Formula	Symmetry	Functional	Remark	Result
triclinic EuBO$_{3}$	-	r2SCAN shifted to the HSE06 gap	-	zero-frequency electronic refractive index 1.95; electronic dielectric constant 3.81; optical constant n at 589 nm 2.08; long-wavelength Δn 0.212; optical anisotropy Δn (589 nm) 0.313; Abbe's number 5.9
K$_{2}$CuCdF$_{6}$	P4/mmm	r2SCAN shifted to the HSE06 gap	-	zero-frequency electronic refractive index 1.47; electronic dielectric constant 2.15; optical constant n at 589 nm 1.48; long-wavelength Δn 0.039; optical anisotropy Δn (589 nm) 0.044; Abbe's number 70
K$_{2}$S$_{5}$	P2$_{1}$2$_{1}$2$_{1}$	r2SCAN+rVV10 shifted to the HSE06 gap	-	zero-frequency electronic refractive index 2.14; electronic dielectric constant 4.57; optical constant n at 589 nm 2.28; long-wavelength Δn 0.096; optical anisotropy Δn (589 nm) 0.113; direct absorption onset at α = 1 μm⁻¹ 2.81 eV
monoclinic CaSi$_{2}$O$_{5}$	-	r2SCAN shifted to the HSE06 gap	-	zero-frequency electronic refractive index 1.72; electronic dielectric constant 2.96; optical constant n at 589 nm 1.73; long-wavelength Δn 0.037; optical anisotropy Δn (589 nm) 0.038; Abbe's number 81
TlIO$_{4}$	I4$_{1}$/a	r2SCAN shifted to the HSE06 gap	-	zero-frequency electronic refractive index 2.00; electronic dielectric constant 4.00; optical constant n at 589 nm 2.10; long-wavelength Δn 0.013; optical anisotropy Δn (589 nm) 0.025; Abbe's number 12
HgInAlTe4	I-4	r2SCAN shifted to the HSE06 gap+SOC	-	zero-frequency electronic refractive index 2.99; electronic dielectric constant 8.93; optical constant n at 589 nm 3.65; long-wavelength Δn 0.094; optical anisotropy Δn (589 nm) 0.161; direct absorption onset at α = 1 μm⁻¹ 1.63 eV
CsPbTaO$_{4}$	P2$_{1}$/m	r2SCAN+rVV10 shifted to the HSE06 gap	-	zero-frequency electronic refractive index 1.91; electronic dielectric constant 3.66; optical constant n at 589 nm 1.96; long-wavelength Δn 0.058; optical anisotropy Δn (589 nm) 0.069; Abbe's number 28
AgCrO$_{2}$F$_{2}$	P2$_{1}$/m	r2SCAN+U shifted to the HSE06 gap	-	zero-frequency electronic refractive index 2.50; electronic dielectric constant 6.25; optical constant n at 589 nm 3.43; long-wavelength Δn 1.120; optical anisotropy Δn (589 nm) 2.411; direct absorption onset at α = 1 μm⁻¹ 1.90 eV
RbBaGaF$_{6}$	P-31c	r2SCAN shifted to the HSE06 gap	-	zero-frequency electronic refractive index 1.45; electronic dielectric constant 2.11; optical constant n at 589 nm 1.46; long-wavelength Δn 0.023; optical anisotropy Δn (589 nm) 0.023; Abbe's number 97
In$_{2}$GeS$_{4}$	C2/m	r2SCAN shifted to the HSE06 gap	-	zero-frequency electronic refractive index 3.09; electronic dielectric constant 9.52; optical constant n at 589 nm 3.67; long-wavelength Δn 0.305; optical anisotropy Δn (589 nm) 0.725; direct absorption onset at α = 1 μm⁻¹ 1.85 eV
ZnSnSi2O6	C2/c	r2SCAN shifted to the HSE06 gap	-	zero-frequency electronic refractive index 1.82; electronic dielectric constant 3.33; optical constant n at 589 nm 1.87; long-wavelength Δn 0.093; optical anisotropy Δn (589 nm) 0.109; Abbe's number 25
LaHSe	P6$_{3}$/mmc	r2SCAN shifted to the HSE06 gap	-	zero-frequency electronic refractive index 2.62; electronic dielectric constant 6.89; optical constant n at 589 nm 2.80; long-wavelength Δn 0.017; optical anisotropy Δn (589 nm) 0.016; Abbe's number 12
BiScTeO$_{6}$	P-31c	r2SCAN shifted to the HSE06 gap+SOC	-	zero-frequency electronic refractive index 2.15; electronic dielectric constant 4.61; optical constant n at 589 nm 2.23; long-wavelength Δn 0.035; optical anisotropy Δn (589 nm) 0.030; Abbe's number 18
Pd2Cm2O7	Fd-3m	r2SCAN shifted to the HSE06 gap	-	zero-frequency electronic refractive index 2.93; electronic dielectric constant 8.56; optical constant n at 589 nm 3.42; direct absorption onset at α = 1 μm⁻¹ 1.58 eV; theoretical optical absorption onset relative to E$_{g}$ 0.05 eV; direct absorption onset at α = 10 μm⁻¹ 2.00 eV
Bi$_{2}$CuTiO$_{6}$	P2$_{1}$/c	r2SCAN shifted to the HSE06 gap	-	zero-frequency electronic refractive index 2.49; electronic dielectric constant 6.19; optical constant n at 589 nm 2.61; long-wavelength Δn 0.113; optical anisotropy Δn (589 nm) 0.153; Abbe's number 14
C26H31N3O6	P1	r2SCAN+rVV10 shifted to the HSE06 gap	-	zero-frequency electronic refractive index 1.69; electronic dielectric constant 2.84; optical constant n at 589 nm 1.72; long-wavelength Δn 0.117; optical anisotropy Δn (589 nm) 0.136; Abbe's number 25
SrCa$_{2}$HgF$_{8}$	Pmmm	r2SCAN shifted to the HSE06 gap	-	zero-frequency electronic refractive index 1.54; electronic dielectric constant 2.36; optical constant n at 589 nm 1.55; long-wavelength Δn 0.005; optical anisotropy Δn (589 nm) 0.006; Abbe's number 66
chalcostibite CuSbS$_{2}$	Pnma	r2SCAN+rVV10 shifted to the HSE06 gap	-	zero-frequency electronic refractive index 3.35; electronic dielectric constant 11.2; optical constant n at 589 nm 4.05; long-wavelength Δn 0.137; optical anisotropy Δn (589 nm) 0.211; direct absorption onset at α = 1 μm⁻¹ 1.73 eV
Na2DyTmTe4	P2/m	r2SCAN+rVV10 shifted to the HSE06 gap	-	zero-frequency electronic refractive index 2.62; electronic dielectric constant 6.85; optical constant n at 589 nm 2.94; long-wavelength Δn 0.174; optical anisotropy Δn (589 nm) 0.314; direct absorption onset at α = 1 μm⁻¹ 2.91 eV
LaReCdH6	No. 216	r2SCAN shifted to the HSE06 gap	-	zero-frequency electronic refractive index 2.74; electronic dielectric constant 7.51; optical constant n at 589 nm 3.01; Abbe's number 6.7; direct absorption onset at α = 1 μm⁻¹ 3.01 eV; theoretical optical absorption onset relative to E$_{g}$ 0.36 eV
InTaO$_{4}$	C2/m	r2SCAN shifted to the HSE06 gap	-	zero-frequency electronic refractive index 1.93; electronic dielectric constant 3.72; optical constant n at 589 nm 1.96; long-wavelength Δn 0.051; optical anisotropy Δn (589 nm) 0.054; Abbe's number 37
RbGdNiO3	Cmcm	r2SCAN+U shifted to the HSE06 gap	-	zero-frequency electronic refractive index 1.84; electronic dielectric constant 3.40; optical constant n at 589 nm 1.89; long-wavelength Δn 0.137; optical anisotropy Δn (589 nm) 0.161; Abbe's number 27
Er2MgSe4	Fd-3m	r2SCAN+rVV10 shifted to the HSE06 gap	4f levels left out	zero-frequency electronic refractive index 2.40; electronic dielectric constant 5.74; optical constant n at 589 nm 2.56; direct absorption onset at α = 1 μm⁻¹ 3.09 eV; theoretical optical absorption onset relative to E$_{g}$ 0.91 eV; direct absorption onset at α = 10 μm⁻¹ 3.52 eV
GaMoO$_{4}$	I4$_{1}$md	r2SCAN+U shifted to the HSE06 gap	-	zero-frequency electronic refractive index 2.42; electronic dielectric constant 5.86; optical constant n at 589 nm 2.60; long-wavelength Δn 0.041; optical anisotropy Δn (589 nm) 0.083; direct absorption onset at α = 1 μm⁻¹ 2.48 eV